DFT results

Q: What does DFT (r2SCAN) give for an In atom (bonded to 5 O; 3.59 Å from the defect) at interstitial H (charge -1; as a hydroxyl; nearest metals Zn at 2.3 Å, Zn at 2.6 Å, In at 2.9 Å, In at 3.0 Å and In at 3.3 Å) in InGaZnO4 in a low-density amorphous state at 5.24 g/cm³ (remark: such values missed their lab check, which had only other elements; a learned potential made the glass; metals trap two of the electrons, and in HSE06 such forms are almost never as stable as charge +1)?
A: The ¹¹⁵In nuclear quadrupole coupling constant (C_Q) is -273 MHz and the electric field gradient asymmetry parameter is 0.68.

Q: What does DFT (r2SCAN) give for an In atom (bonded to 5 O and 1 H; to 6 O without the defect; 2.22 Å from the defect) at an O vacancy holding one H (charge -1; as H on metal; the missing O was bonded to 1 In, 1 Ga and 1 Zn; nearest metals Ga at 1.9 Å, Zn at 1.9 Å, In at 2.2 Å, In at 3.5 Å and Ga at 3.5 Å) in a-InGaZnO (In:Ga:Zn = 2:1:2) (remark: such values missed their lab check, which had only other elements; a learned potential made the glass; it may ionize in a larger cell; metals trap two of the electrons, and in HSE06 such forms are almost never as stable as charge +1)?
A: The ¹¹⁵In nuclear quadrupole coupling constant (C_Q) is -253 MHz and the electric field gradient asymmetry parameter is 0.85.

Task: estimate the LAK on r²SCAN geometries result for an In atom (with a share of the trapped electrons; neighbours O at 2.12, 2.14, 2.23 and 2.33 Å; nearest metal Zn at 2.57 Å; 2.33 Å from the defect) at interstitial H (charge -1; as a hydroxyl; nearest metals In at 2.3 Å, Zn at 2.4 Å, In at 2.6 Å, In at 2.7 Å and In at 3.4 Å) in a-InGaZnO (In:Ga:Zn = 4:1:1) (remark: such values missed their lab check, which had only other elements; a learned potential made the glass; it may ionize in a larger cell; metals trap two of the electrons, and in HSE06 such forms are almost never as stable as charge +1; includes a lasting rearrangement of the glass).
Answer: ¹¹⁵In nuclear quadrupole coupling constant (C_Q) -220 MHz and electric field gradient asymmetry parameter 0.76

Q: What does DFT (r2SCAN) give for an In atom (bonded to 5 O; 3.79 Å from the defect) at interstitial H (charge +1; as a hydroxyl; nearest metals Ga at 2.4 Å, In at 2.5 Å, Ga at 2.5 Å, In at 2.6 Å and In at 3.3 Å) in amorphous In-Ga-O with In:Ga = 3:1 (remark: such values missed their lab check, which had only other elements; a learned potential made the glass)?
A: The ¹¹⁵In nuclear quadrupole coupling constant (C_Q) is -151 MHz and the electric field gradient asymmetry parameter is 0.62.